First-principles data

Ta2O5 (space group C2/m), N substituting for O (site 1 of 3), 5% N | GGA-PBE | net spin magnetisation per cell 1 μ_B | maximum local spin moment 0.503 μ_B
ordered AlSb0.75P0.25 (space group P-43m), Si dopant on a Sb site, 1 in 12 | GGA-PBE (remark: doubtful) | net spin magnetisation per cell 0.177 μ_B | maximum local spin moment 0.015 μ_B
In2Ga2Se3Te (space group P3m1), Cd dopant on a Ga site (next to 1 In and 3 Se), 1 in 8 | PBE+D3(BJ) (remark: doubtful: the moment doesn't fit the electron count, so bands are partly filled on this k-mesh) | net spin magnetisation per cell 0.541 μ_B | maximum local spin moment 0.026 μ_B
GaAlPAs (space group R3m), neutral P interstitial, 28-atom cell | optB86b-vdW | net spin magnetisation per cell 0.901 μ_B | maximum local spin moment 0.162 μ_B
BN, C dopant on a N site in a sheet, 6.25% C | GGA-PBE | net spin magnetisation per cell 1 μ_B | maximum local spin moment 0.284 μ_B
GaAl3N2P2 (space group Pm), Se dopant on a P site (next to 2 Al and 2 Ga), 1 in 8 | PBE+D3 (remark: doubtful) | net spin magnetisation per cell 0.019 μ_B | maximum local spin moment 0.001 μ_B
BaFe2TiO6 (space group R3), Sb dopant on a Ti site, 1 in 4 | GGA-PBE (remark: doubtful) | net spin magnetisation per cell 0.192 μ_B | maximum local spin moment 3.691 μ_B
CsCaBr3 (space group P6_3/mmc), neutral vacant Br site, 30-atom cell | PBE+D3 | net spin magnetisation per cell 1 μ_B | maximum local spin moment 0.447 μ_B